Simulation summary

cubic scandium trialuminide (Pm-3m, no. 221), substitutional W solute on the Sc site at a coherent (111) twin boundary, twin and matrix are mirror images / r2SCAN (VASP) / defect relaxation volume away from the fault, in the bulk-like region -10.4 Å³
amorphous In-Ga-Zn oxide (In:Ga:Zn = 3:1:2), O atom (of a hydroxyl; neighbours In at 2.13 Å (which has 5 O), In at 2.16 Å (6 O); H at 0.973 Å; 0.97 Å from the defect) at interstitial H (charge +1; as a hydroxyl; nearest metals In at 2.6 Å, In at 2.7 Å, Ga at 2.9 Å, In at 3.0 Å and Ga at 3.1 Å) / LAK ΔSCF on r2SCAN geometries (remark: a learned potential made the glass; without the cell's charged background, about 0.2 eV higher per unit of positive charge) / O 1s core-level binding energy shift relative to the O average in the defect-free film 1.99 eV
perovskite PbTiO3, (001) film at +2% biaxial strain, space group Amm2, pseudocubic axes a ≤ b, single domain at 0 K and fixed strain / DFT-LDA (remark: the same calculation in r2SCAN+rVV10 missed its lab check; the cell is polar, so this may be a frozen ferroelectric's response) / mean static relative permittivity 189 / static dielectric constant perpendicular to the film 156 / static dielectric constant ε_0 in the a direction 205 / b-axis static dielectric constant 206 / zero-frequency relative permittivity for E ∥ c 156
gaseous MnMe(CO)2⁺, cation of: dicarbonyl(methyl)manganese / ωB97M-V//ωB97X-D3(BJ) / multiplicity of the electronic ground state 6
e + CHFBrI → H + CFBrI+ + 2e (dissociative ionization, gas phase) / PBE0-D3(BJ)//ωB97X-D3(BJ) / reaction threshold energy from thermochemistry at 0 K 11.72 eV
P in fcc Ir (at the Σ3 (112)[1-10] STGB), interstitial solute, 2.76×10¹⁴ atoms/cm² / PBEsol + Landauer transport (remark: the same calculation in r2SCAN missed its lab check on pure metals' clean boundaries; may not be converged) / impurity-induced excess boundary resistance (resistance × area) -0.108 fΩ m² / Sharvin-corrected specific resistance 0.455 fΩ m² / average reflection probability R 47.8 % / areal Landauer conductance 1.050 ×10¹⁵ S/m²
sinoite (disilicon dinitride oxide), Bi substitutional on Si (Bi_Si), under the most favourable growth conditions for the dopant, Δμ_Bi = 0 eV and Δμ_Si = -1.69 eV relative to the elemental phases / r2SCAN with HSE06 band edges + a polaron self-interaction correction (remark: not converged with the cell's size; not checked against measurements) / formation energy at the VBM for charge state 0 6.29 eV
a-InGaZnO (In:Ga:Zn = 5:1:6), In atom (bonded to 5 O at 2.06 to 2.22 Å), quenched sample no. 1, free of defects / r2SCAN with semicore states (remark: such values missed their lab check, which had only other elements; a learned potential made the glass) / ¹¹⁵In C_Q -257 MHz
aqueous-phase deprotonation step [SnF(OH)3(H2O)2] → [SnF(OH)4(H2O)]⁻ + H⁺ / ωB97M-V/SMD//B3LYP-D4 with 12 explicit outer waters (remark: this method missed its lab check; the method's mean absolute error on like measurements is 1.6 log units) / acid dissociation constant (pKa) at 25 °C 1.9 / Δ_rG⦵(25 °C) 11.0 kJ/mol
complex-formation step [Ru(NO3)2(H2O)4]⁺ + NO3⁻ → [Ru(NO3)3(H2O)3] + H2O in aqueous medium, ligand, in any protonation state: nitrate / LC-ωPBE-D3(BJ)/SMD//B3LYP-D4 with no outer waters (remark: the same calculation in ωB97M-V/SMD missed its lab check; the method's mean absolute error on like measurements is 8.8 log units) / log10 of the stability constant at 25 °C 2.8
fluorinated monoclinic HfO2(-111) surface at a F coverage of 18.3 nm⁻², ligand transfer F* + NbCl5 → Cl* + NbFCl4, which hands Cl to a top Hf atom (originally bonded to 5 F and 3 O), in-plane supercell area: 1.31 nm2 / RPBE//r2SCAN+rVV10 (remark: not checked against measurements; the product has a lower form; the starting site has a lower form; the surface is metastable, as it has a lower form) / overall reaction energy, separated reactants to separated products -0.09 eV / energy of the desorbed gaseous product relative to its adsorbed state -0.34 eV
hydroxylated (-111) surface of monoclinic ZrO2 with 4.5 bridging OH groups per nm², band of the O-H stretch of weakly hydrogen-bonded OH bonded to two Zr (one mode per cell) at the reacting site after the step O-H* + HfCl4 → O-HfCl3* + HCl, slab model with a cell area of 1.3 nm² / rev-vdW-DF2 (remark: such values missed their lab check in r2SCAN+rVV10; the product may have lower forms) / harmonic frequency 3525 cm⁻¹